Within r2SCAN on HSE06 geometries, As on Si's site next to a vacancy of Si in 4H-SiC in P63mc (4H polytype, charge -1, spin 1, on the quasi-cubic site of Si and the quasi-cubic site of Si, about C1 symmetry, nucleus: Si with 4 C at 1.83 to 1.90 Å, 1.83 Å from the atom with the most spin, the lower in isotropic coupling's size of 2 such) is found to have a spin density integrated over the atom's Voronoi cell of 0.002 electrons. Randomly placed O atoms on C sites in TaC in Fm-3m (12.0 per 100 lattice sites, or 24% of the C sites) was studied in PBEsol, where its minimum interatomic distance r_min for O-O pairs equals 2.31 Å, its smallest separation between any oxygen atom and its nearest carbon neighbour equals 2.75 Å, its smallest separation between any oxygen atom and its nearest tantalum neighbour equals 2.01 Å, its minimum interatomic distance r_min for C-C pairs equals 3.05 Å, its smallest separation between any carbon atom and its nearest tantalum neighbour equals 2.04 Å and its minimum interatomic distance r_min for Ta-Ta pairs equals 2.77 Å. Within HSE06, a defect pair of a Ga monovacancy and Ge on the Ga site (VGa–GeGa) in hexagonal gallium(III) nitride (charge +1, spin 3/2, about C1 symmetry, nucleus: Ga with 4 N at 1.93 to 1.94 Å, 3.89 Å from the atom with the most spin, mean of 3 alike) (remark: the ground state is unsure) is found to have a nuclear quadrupole coupling constant (NQCC) of gallium-69 of 11.2 MHz, a nuclear quadrupole coupling asymmetry η of 0.35, a spin density integrated over the atom's Voronoi cell of -0.004 electrons, an atomic s spin population ρ_s (PAW sphere) of -0.006 electrons, a N_p↑ − N_p↓ in the atom's PAW sphere of -0.011 electrons and a d-orbital spin population in the atom's PAW sphere of 0.009 electrons. Within B3LYP-D4/C-PCM with no outer waters, WO2(HPO4)(H2PO4)(OH)(H2O)²⁻ (aq) (distorted octahedral, singlet, ligand bound by 2 phosphoryl O, protonated at phosphoryl O ×3; ligand, in any protonation state: phosphate) is found to have a length of the O–H bond to the most positive H atom of 0.973 Å, a ZPVE of 289.4 kJ/mol and a ligancy of W of 6. a single Cu adatom on bare rutile TiO2(110) was studied in transition-state theory on PBEsol with r2SCAN+rVV10's prefactor (remark: the same calculation in r2SCAN+rVV10 missed its lab check on barriers; depends on the slab's thickness), where its adatom hop rate per path along the easy diffusion direction at 25 °C equals 12000 s⁻¹, its adatom hop rate per path along the easy diffusion direction at 100 °C equals 570000 s⁻¹, its adatom hop rate per path along the easy diffusion direction at 250 °C equals 4.7e+07 s⁻¹ and its adatom hop rate per path along the easy diffusion direction at 400 °C equals 5.5e+08 s⁻¹. the step in which adsorbed CoCl2 and adsorbed SiI3 react to give adsorbed CoCl and adsorbed SiClI3 on Si-terminated CoSi2(111) was studied in rev-vdW-DF2 (remark: this method missed its lab check; further bonds break past the saddle; the top lies below the separated reactants or products), where its E_a relative to separately adsorbed reactants equals 0.89 eV. Within r2SCAN ΔSCF on r2SCAN+rVV10 geometries, an I atom (bonded to Si of the surface) of reacted TiI4 (split into I3Ti (on Si) and I (on Si)) on bare Si(100), with buckled dimers (p(2×2)) (coverage 0.85 per nm²) (remark: not checked against measurements; other products may be lower) is found to have a core-level I 3d5/2 binding-energy shift (relative to I bonded to Ti in gaseous titanium tetraiodide) of -1.72 eV, an initial-state part of the I 3d5/2 shift (relative to I bonded to Ti in gaseous titanium tetraiodide) of -0.32 eV and a final-state (screening) part of the I 3d5/2 shift (relative to I bonded to Ti in gaseous titanium tetraiodide) of -1.40 eV. the gas-phase abstraction Ir(EtCp)(cod) + H → Ir(cyclo[C(CHCH3)CHCHCHCH])(cod) + H2 (cod: 1,5-cyclooctadiene) was studied in ωB97X-D3(BJ), where its length of the first reactant's carbon–hydrogen bond undergoing reaction equals 1.10 Å, its Mayer bond order of the reacting C-H bond in the first reactant equals 0.93, its Hirshfeld charge q_Ir in reactant 1 equals 0.19 e and its Hirshfeld charge of the reaction-site C atom in the first reactant equals -0.07 e. Within rev-vdW-DF2, adsorbed SiH3SiH2 on Si–Ti-terminated C54-TiSi2(131) (lattice constants ordered a < b < c) (remark: an adsorbate has partly split) is found to have a Bader net charge Q_ads of -0.81 e, a work function change upon adsorption at one adsorbate per 1.11 nm² of 0.15 eV and a highest harmonic vibrational frequency of the adsorbate of 2124 cm^-1. Within B3LYP-D4/C-PCM, the fifth transition state in the aqueous cleavage of the Si-N bond of Si(SiH3)(NH2)2-NHSiH3 (a cluster model of silicon-rich nitride) by HF (3 further explicit waters, etchant at 1 mol/L, associative path; at this point: H transfer) is found to have a r(Si–N_leaving) of 2.043 Å and an imaginary frequency (absolute value) of 1012 cm^-1. gaseous N2F4 (name: tetrafluorohydrazine) was studied in ωB97X-D3(BJ), where its N–F bond length equals 1.365 Å and its internuclear separation R(N–N) equals 1.456 Å. amorphous indium zinc oxide (1:5 In:Zn) with one O replaced by N was studied in HSE06 (remark: a learned potential made the glass; not checked against measurements, and a related check on crystals missed; a single hole may be bound too weakly), where its σ of ε(+1/0) over sites equals 0.33 eV, its σ of ε(0/-1) over sites equals 0.15 eV, its site-to-site spread (1σ) in the (+1/0) defect level position above E_v equals 0.35 eV and its site-to-site spread (1σ) in the (0/-1) defect level position above E_v equals 0.17 eV. Within HISS, O vacancy with added H near the amorphous HfO2/amorphous In3GaZn2O8 interface (1.2 Å into the amorphous In3GaZn2O8 from interface 1) (remark: one site in one model; the passivant doesn't stay bonded at the defect; a nearby site is lower; a lower state of another sort isn't counted; includes a wider rearrangement of the stack; its depth differs with its charge; the same calculation in HSE06 missed its lab check) is found to have an ε(+3/+2) − E_VBM, a-In3GaZn2O8 of 1.53 eV. the Σ59 (7-13)[11-2] symmetric tilt grain boundary in fluorite NiSi2 was studied in r²SCAN, where its radius of the largest empty sphere, measured to the nearest atom center equals 2.38 Å. N at an interstitial site (N(i)) in baddeleyite (zirconium dioxide) (charge +3, C1 symmetry, atom: the defect's N, with 2 O and 2 Zr as neighbours) was studied in r²SCAN, where its largest principal self-force constant with all other atoms frozen equals 54.5 eV/Å², its on-site IFC (intermediate axis, other atoms fixed) equals 49.5 eV/Å² and its on-site force constant along the softest direction (all other atoms fixed) equals 10.6 eV/Å². The reaction Si2H6(g) + H* → SiH3* + SiH4(g) (exchange with a surface group; the two bonds swap partners) at a surface Ge atom on H-terminated Ge(001)-(2×1) (2.56 nm² cell) was studied in HSE06-D3(BJ)//r2SCAN+rVV10 (remark: not checked against measurements), where its precursor-state adsorption energy before reaction (negative = bound) equals -0.56 eV, its reaction energy from separated reactants to separated products equals -0.51 eV, its reaction energy to the adsorbed product state, referenced to the separated reactants, before desorption equals -0.79 eV and its E_des of the gaseous product equals 0.29 eV. Within r²SCAN, an O atom (bonded to 1 In and 3 Zn; 3.10 Å from the defect) at an O vacancy holding one H (charge +1; as H on metal; the missing O was bonded to 1 In and 3 Zn; nearest metals Zn at 1.9 Å, In at 1.9 Å, Zn at 2.1 Å, Zn at 2.6 Å and Zn at 3.3 Å) in a-InZnO (In:Zn = 1:1) (remark: not checked against measurements; a learned potential made the glass; without the cell's charged background, about 0.2 eV higher per unit of positive charge; with the core hole its sign may differ) is found to have an initial-state O 1s binding energy relative to the average for oxygen in the defect-free film of 0.09 eV and an initial-state contribution to the O 1s binding energy shift, referenced to the same atom with no defect present of 0.08 eV. The exchange of a host Al atom with a neighboring Al vacancy in monoclinic AlCu in C2/m (2.9 Å jump with fractional vector 0.25, 0, 0.01, from the 4i Al site whose nearest neighbor is Cu at 2.50 Å to an equivalent one, cell with β = 125°) was studied in r²SCAN (remark: not checked against measurements), where its activation barrier for the jump equals 0.78 eV. Within ωB97X-D3(BJ), the gas-phase silylation TS for Al(CH3)2Cl + SiHCl3 → Al(SiCl3)(CH3)2 + HCl (singlet path) is found to have an incipient H–Cl bond distance of 1.43 Å and a H–Cl Mayer bond order (forming bond) of 0.59. AlMe3 adsorbed on InP(100)-(2×2), ending in P dimers with one H each (coverage 0.72 per nm², intact) was studied in RPBE-D3//r2SCAN+rVV10 (remark: not checked against measurements; counts from the monomer, though the vapour can be largely dimers; at best metastable, as a reacted form is lower in r2SCAN+rVV10), where its adsorption energy E_ads (negative = exothermic) equals -1.01 eV. An O atom (bonded to 2 In and 2 Zn; 3.42 Å from the defect) at an O vacancy holding one H (charge -1; as H on metal; the missing O was bonded to 1 In and 3 Zn; nearest metals Zn at 1.5 Å, Zn at 2.0 Å, Zn at 2.1 Å, In at 2.1 Å and In at 3.5 Å) in amorphous In-Zn oxide (In:Zn = 1:3) was studied in r²SCAN (remark: not checked against measurements; a learned potential made the glass; it may ionize in a larger cell; metals trap two of the electrons, and in HSE06 such forms are almost never as stable as charge +1; without the cell's charged background, about 0.2 eV higher per unit of positive charge; with the core hole its sign may differ), where its initial-state O 1s binding energy relative to the average for oxygen in the defect-free film equals 0.21 eV and its initial-state contribution to the O 1s binding energy shift, referenced to the same atom with no defect present equals -0.11 eV. Within ωB97M-V//PBE0-D3(BJ), the gas-phase reaction WO2F2 → WOF2 + O (remark: not checked against measurements) is found to have a reaction enthalpy Δ_rH at T = 298 K of 661.1 kJ/mol. Within DD-RSH-CAM, W on the Ga site (WGa) in monoclinic ordered Ga0.125Al0.875N in Cm (an ordered alloy) (remark: spin-orbit coupling matters here, and is left out; less sure for a partly filled d or f shell) is found to have an E(-2/0) - E_VBM of 5.38 eV and an E_CBM - E(-2/0) of 0.60 eV. Within HSE06 on r2SCAN geometries, GaAs (F-43m) with S on 6.25% of the As sites (1.4×10²¹ cm⁻³) (periodic array of neutral dopants, at the undoped r2SCAN lattice, no spin-orbit coupling) (remark: not checked against measurements) is found to have a number of conduction electrons per impurity atom of 1 and a computed E_g (undoped host) of 1.300 eV. gaseous HfCp2Me2 (name: bis(cyclopentadienyl)dimethylhafnium) was studied in ωB97M-V//ωB97X-D3(BJ) (remark: an electronic state is unsure), where its cation energy change on optimisation from the neutral molecule's geometry equals -0.74 eV. orthorhombic Ni4YSi in Cmmm (with the a axis shorter than b) was studied in PBEsol + Boltzmann transport (remark: the same calculation in r2SCAN missed its lab check), where its electron mean free path λ along a at 295 K, from the ρλ product and the phonon-limited resistivity equals 7.71 nm, its electron mean free path λ along b at 295 K, from the ρλ product and the phonon-limited resistivity equals 7.98 nm, its electron mean free path λ along c at 295 K, from the ρλ product and the phonon-limited resistivity equals 6.91 nm, its current-weighted electron mean free path along the a axis at 295 K equals 8.58 nm, its λ_e along b (current-weighted, T = 295 K) equals 9.07 nm and its current-weighted average electronic mean free path in the c direction at 295 K equals 7.78 nm. Within PW6B95-D3(BJ)//ωB97X-D3(BJ), the gas-phase protolysis NiCp2 + CH3OH → Ni(CH3O)Cp + CpH (remark: the same calculation in ωB97M-V missed its lab check on activation energies) is found to have a ΔH‡(298 K) relative to separated reactants on the triplet surface of 101.4 kJ/mol. Te substituting for Al at the (111) coherent twin boundary in cubic aluminum in Fm-3m was studied in r2SCAN (VASP), where its ΔV_rel at a site remote from the fault plane equals 14.0 Å^3. Within scalar-relativistic Hartree-Fock, a free pair of neutral scandium and indium atoms (lowest electronic state found, relative to the separate atoms) (remark: not checked against measurements) is found to have an E_int at R = 1.3 Å of 50.88 eV, an E_int at R = 1.4 Å of 35.65 eV, an E_int at R = 1.5 Å of 25.21 eV, an E_int at R = 1.6 Å of 18.00 eV, an E_int at R = 1.8 Å of 9.402 eV and an E_int at R = 2 Å of 4.727 eV. A Ga atom (neighbours O at 1.83, 1.83 and 1.89 Å; nearest metal Ga at 3.03 Å; 1.91 Å from the defect) with the most spin in its sphere at an O vacancy (charge +1; the missing O was bonded to 3 Ga; nearest metals Ga at 1.8 Å, Ga at 1.9 Å, Ga at 2.5 Å, Zn at 3.1 Å and Ga at 3.4 Å) in amorphous Ga-Zn oxide (Ga:Zn = 5:1) was studied in LAK on r2SCAN geometries (remark: not checked against measurements; a learned potential made the glass; the isotropic part lacks core polarization; this form is never the stable one in HSE06), where its isotropic hyperfine coupling a_iso of gallium-69 equals 1954 MHz, its gallium-69 principal hyperfine value of least magnitude equals 1882 MHz, its ⁶⁹Ga hyperfine coupling A_yy (intermediate-magnitude principal value) equals 1884 MHz and its largest-magnitude principal component of the gallium-69 hyperfine interaction equals 2095 MHz. Within HSE06, near-interfacial H_i defect in an a-HfO2/a-InGa3Zn2O8 stack (0.6 Å into the amorphous InGa3Zn2O8 from interface 2, bonded to 1 O at charge +1, bonded to 1 Ga + 1 Hf at charge -1) (remark: one site in one model; a metastable level; this method missed its lab check; includes rebonding) is found to have a vertical CTL (0 → -1) referenced to the VBM of a-InGa3Zn2O8 of 2.56 eV, a reorganisation energy released in charge state -1 after vertical charge transition from 0 of 1.47 eV and a mass-weighted distortion ΔQ (0/-1) of 7.2 amu^½ Å. gaseous [WH5]2 was studied in PBE0-D3(BJ), where its dipole moment of the molecule, μ equals 0.61 D, its highest occupied molecular orbital (HOMO) energy equals -7.54 eV, its computed HOMO–LUMO gap equals 4.62 eV, its ZPVE equals 201.3 kJ/mol, its S° at T = 298 K equals 336 J/(mol K) and its wavenumber of the strongest IR-active mode in the harmonic approximation equals 2028 cm^-1.